Compound & Symmetry & Case & Theory & Remark & Result \\
\hline
Gd$_{2}$MoO$_{6}$ & No. 142 & - & r²SCAN+U & - & maximum on-site magnetic moment 6.85 Bohr magnetons; saturation magnetization 0.00 T; E(lowest non-FM order) − E(FM) -4 meV per magnetic atom \\
TbScGe & No. 139 & (001) surface & PBEsol & - & surface formation energy 0.9 J/m^2 \\
tin sesquiselenide (Sn$_{2}$Se$_{3}$) & No. 164 & - & linear response in r²SCAN & - & electron-phonon coupling constant λ (r2SCAN) 0.74 \\
Na3MoO4 & Pmn21 & - & Boltzmann equation in r²SCAN+U+rVV10 & without scattering by spins & lattice thermal conductivity along the least conductive direction at 300 K (BTE, r2SCAN+U) 1.90 W/(m K); ratio of maximum to minimum directional lattice thermal conductivity at 300 K from the Boltzmann transport equation with r2SCAN+U 2.18; orientation-averaged phonon thermal conductivity at T = 300 K from r²SCAN+U Boltzmann transport calculations 2.97 W/(m K); mean phonon thermal conductivity κ$_{ph}$ at 300 K and 20 nm grain size calculated using r2SCAN with Hubbard U and van der Waals corrections 1.82 W/(m K) \\
Ga$_{2}$AlAsTe$_{3}$ & No. 8 & (021) surface & r2SCAN & may be polar & surface formation energy 0.4 J/m^2 \\
AuTl$_{8}$ & No. 139 & (301) surface & r2SCAN & - & surface formation energy 0.3 J/m^2 \\
NiHfBr6 & P-31c & - & r²SCAN+U & - & K$_{0}$ 11 GPa \\
In2BiAs & I-42d & - & HSE06+D3 & - & crystal density 6.76 g/cc; energy above the convex hull of competing phases 54 meV atom⁻¹ \\
CuZn$_{2}$AlS$_{4}$ & No. 121 & - & AMSET without the carriers' screening of phonons (r²SCAN's bands fitted to HSE06's, with spin-orbit coupling) & - & μ$_{e}$ (AMSET, 900 K) 50 cm2/V·s; (S²σ)_max (n-type, T = 900 K, AMSET) 5.6 μW/(cm K²); AMSET-predicted Seebeck coefficient α at 900 K for 10¹⁹ cm⁻³ electron doping -253 μV K⁻¹; ZT at optimal n-type doping (T = 900 K, assumed κ$_{L}$) 0.37; μ$_{e}$ (AMSET, 900 K, second-best axis) 49 cm2/V·s; electron POP scattering rate at 900 K (undoped crystal) 130.3 per ps \\
NaScCl$_{4}$ & No. 60 & - & Boltzmann equation in r²SCAN & - & off-diagonal share of the lattice thermal conductivity at 300 K from r2SCAN Boltzmann transport 34.32 %; ratio of largest to smallest principal lattice thermal conductivity at 300 K from the phonon Boltzmann equation at the r²SCAN level 1.75; lattice contribution to the thermal conductivity along the least conducting axis at 300 K, calculated by solving the BTE with the r²SCAN functional 0.63 W/(m K); r2SCAN Boltzmann-equation mean phonon linewidth relative to frequency at 300 K 5.90 %; average κ$_{L}$ at 300 K (BTE, r2SCAN) 0.81 W/(m K); r2SCAN orientationally averaged lattice thermal conductivity κ$_{lat}$ for 20 nm grains at 300 K 0.63 W/(m K) \\
Si2Se & Cmcm & - & optB86b-vdW & - & ΔH$_{f}$ -0.2 eV atom⁻¹ \\
Mg$_{2}$ZnSe$_{2}$S & No. 36 & - & r2SCAN & - & crystal density 3.54 g/cc; energy above the convex hull of competing phases 29 meV atom⁻¹; cohesive energy 3.45 eV atom⁻¹ \\